Calculated properties

compound	symmetry	system	theory	remark	result
galena (PbS)	Fm-3m	Na on Pb's site	r2SCAN+rVV10 with HSE06 band edges + a hydrogenic model with r2SCAN's band mass	spin-orbit coupling matters here, and is left out; this method missed its lab check	(0/−) thermodynamic transition level above the valence band edge 0.00 eV; (0/−) thermodynamic transition level below the conduction band edge 0.80 eV
amorphous InGaZnO_x (In/Ga/Zn molar ratio 2/3/1)	-	O atom (bonded to 2 In, 1 Ga and 1 Zn at 2.06 to 2.22 Å), defect-free, quenched sample 8	r²SCAN	such values missed their lab check; a learned potential made the glass	¹⁷O quadrupole coupling constant (C_Q) -1.72 MHz; EFG asymmetry parameter η 0.41
short-circuited TiB2/wz-Ga0.67Sc0.33N/TiB2 heterostructure (B-terminated electrodes, all layers (0001)-oriented)	-	8 cation planes thick, ordered alloy with zigzag chains of the rarer cation, AlB2-type TiB2 strained to fit the film, single domain, at the interface that the polarization points toward	r2SCAN+rVV10	not checked against measurements; the electrode is strained by up to 5.3%; an electrode reconstructed; an interface reacted	number of contacts per unit area between film Sc and electrode Ti atoms 3.5 per nm²; shortest Sc(film)–Ti(electrode) distance 3.71 Å; mean separation of film Sc and electrode Ti atoms in contact across the interface 3.71 Å
gaseous P(SiMe3)Cl2	-	name: dichloro(trimethylsilyl)phosphine	ωB97M-V without VV10//ωB97X-D3(BJ)	not checked against measurements	isotropic static electronic polarizability 17.6 Å3
CuAl2 (copper dialuminide)	#140	substrate-free layer, 1.12 nm thick, parallel to the (101) plane, 18 atomic layers, both faces Al-terminated and cut 0.34 Å above the next Cu layer, with 4.3 F atoms/nm² adsorbed in an ordered layer on the top face, 300 K, current along [1-1-1]	PBEsol on rescaled r2SCAN geometries	not checked against measurements	ballistic conductance per unit width at E − E_F = -0.2 eV 7.96 G₀/nm; ballistic conductance per unit width at E − E_F = -0.1 eV 7.38 G₀/nm; ballistic conductance per unit width at E − E_F = +0.1 eV 6.68 G₀/nm; ballistic conductance per unit width at E − E_F = +0.2 eV 6.73 G₀/nm
α-cristobalite SiO2(101) at a hydroxyl coverage of 4.9 nm⁻² (one OH per silanol Si)	-	reaction O-GaMe2* + N2O → O-GaMe(OMe)* + N2 (oxidant's insertion; following O-H* + GaMe3 → O-GaMe2* + CH4; the grafted Ga is bonded to one O and one OH of the surface), 1.63 nm² cell	rev-vdW-DF2//r2SCAN+rVV10	not checked against measurements	ΔE_ads of the pre-reaction complex (negative when bound) -0.23 eV; ΔE from infinitely separated reactants to infinitely separated products -2.66 eV; ΔE (separated reactants → adsorbed products, before desorption) -2.77 eV; gaseous product desorption energy 0.11 eV
amorphous InGaZnO4 quenched at 270 K/ps	-	H that isn't a hydroxyl's at an O vacancy holding one H (charge 0; with one electron trapped on metals)	r²SCAN	not checked against measurements; a learned potential made the glass; such forms are almost never the stable ones; some sites may ionize in a larger cell; some sites aren't minima in HSE06; some sites have a separate and much higher structure than the next lower charge's	¹H A_iso, averaged over the 4 sites where it is bonded to 2 Zn 39 MHz
a free-standing (210) film of 8 cation layers cut from antipolar orthorhombic (Pbca) ZrO2	-	indexed on a 10.1 × 5.3 × 5.1 Å cell, with 6 H2O taken up on each face per 74 Å² cell	r2SCAN+rVV10	not checked against measurements	mean d(M–O_3c) at the surface 2.11 Å; mean Bader charge q_B of μ_3-O at the surface -1.32 e; ⟨d_M–OH⟩ for 1-coordinate surface OH 2.11 Å; average net charge from Bader analysis of surface OH coordinated to 1 metal center -0.69 e; mean d(M–OH) for surface OH bonded to 2 cations 2.19 Å; average Bader charge on surface OH groups coordinated to 2 metal atoms -0.70 e
Si–O bond cleavage in Si(OSiH3)2(OH)-OH (a cluster model of SiO2) by H2PO4⁻ in aqueous solution	-	3 further explicit waters, etchant at 1 mol/L, associative path	ωB97M-V/C-PCM//B3LYP-D4	this method missed its lab check	Gibbs energy change ΔG for forming the prereaction complex from the separated reactants at 25 °C 1.3 kJ/mol; Gibbs energy of activation Δ‡G for TS1 measured from the isolated reactants (formation of the Si-O bond, 25 °C) 27.5 kJ/mol; ΔG(INT1, adduct) at 25 °C relative to separated reactants 26.1 kJ/mol; TS2 free energy referenced to the free reactants (H-transfer step, T = 25 °C) 43.1 kJ/mol; second-intermediate free energy referenced to the free reactants (adduct, 25 °C) 39.8 kJ/mol; G(TS3, Si-O breaking) − ΣG(isolated reactants) at 25 °C 40.9 kJ/mol
a single Ti adatom at an A step (with a square microfacet) of Zr(0001)	-	-	transition-state theory on PBEsol	the same calculation in r2SCAN+rVV10 missed its lab check on barriers; functionals disagree on its spin	hopping rate per path for step descent at 25 °C 960000 s⁻¹; hopping rate per path for step descent at 100 °C 1.5e+07 s⁻¹; hopping rate per path for step descent at 250 °C 3.5e+08 s⁻¹; hopping rate per path for step descent at 400 °C 2e+09 s⁻¹
Cl-covered Si(001)-2×1	-	neutral N atom on Si's site, 2.36 nm² cell	RPBE//r2SCAN+rVV10	r2SCAN+rVV10 missed its lab check; includes a rearrangement of the surface; other bonds change too; the dopant has lost some of that site's bonds	ΔE_seg (L9 → L1, surface layer), <0 favourable -0.61 eV
dangling bond of Si3≡Si• type near the Si(001)/HfSiO4 interface	-	0.5 Å into the Si from interface 2, the lower (001) face of Si against HfSiO4, total charge 0, reaction: Si• + H2O → Si-OH + H	HISS	one path at one site in one model; the released atom ends up bonded, not free; an end point may not be fully relaxed; not checked against measurements	final-state energy relative to the isolated neutral dangling bond and gas-phase H2O -0.28 eV
amorphous InGaZnO_x (In/Ga/Zn molar ratio 1/4/1)	-	O atom (bonded to 3 Ga; 3.69 Å from the defect) at interstitial H (charge +1; as a hydroxyl; nearest metals Ga at 2.4 Å, Ga at 2.6 Å, In at 2.6 Å, Zn at 2.8 Å and In at 3.3 Å)	LAK on r2SCAN geometries	such values missed their lab check; a learned potential made the glass; includes a lasting rearrangement of the glass; the sign means little, as η is near 1	¹⁷O quadrupole coupling constant (C_Q) 5.81 MHz
InP (indium phosphide)	-	complex formed by Cd substituting for In and Cd substituting for In, charge -1, spin 1/2, about C2v symmetry, nucleus: P with 3 In at 2.54 to 2.55 Å and 1 Cd at 2.58 Å, 4.14 Å from the atom with the most spin, mean of 2 alike	DD-PBE0 on HSE06 geometries	probably depends on the cell's size; the isotropic part lacks core polarization	³¹P Fermi contact hyperfine constant 40.3 MHz; ³¹P anisotropic hyperfine coupling constant b (A∥ = a + 2b) 34.0 MHz
B on Si's site with added H near the interface of pseudomorphic Si0.75Ge0.25 on Si(001)	-	7.6 Å into the Si0.75Ge0.25 from interface 1	HSE06	one site in one model; the passivant doesn't stay bonded at the defect; this method missed its lab check	1H isotropic hyperfine interaction at the main spin-bearing atom, charge state -1 515.7 MHz
protolysis reaction NbI5(g) + HN(CH3)2(g) → Nb(N(CH3)2)I4(g) + HI(g)	-	-	ωB97X-D3(BJ)	-	Δ_rS(298 K, 1 bar) -7.8 J/(mol K); zero-point vibrational energy contribution to the heat of reaction -14.6 kJ/mol